Computed values

r2SCAN molecular dynamics run on bare Ge(111), with adatoms and rest atoms (2×2), recoil ejection of Ge from the surface, kick along the outward normal to the Ge atom, which has 3 Ge-Ge bonds to the surface and lies 0.73 Å below the highest atom, 1.66 nm² cell at 0 K, one trajectory after a recoil of 6.187 eV finished: attractive force drawing Ge back to the surface after 14.36 fs = 2.90 eV/Å, attractive force drawing Ge back to the surface after 27.13 fs = 3.53 eV/Å, attractive force drawing Ge back to the surface after 46.28 fs = 2.47 eV/Å, attractive force drawing Ge back to the surface after 72.24 fs = 1.32 eV/Å, attractive force drawing Ge back to the surface after 106.53 fs = 0.60 eV/Å, attractive force drawing Ge back to the surface after 142.53 fs = 0.29 eV/Å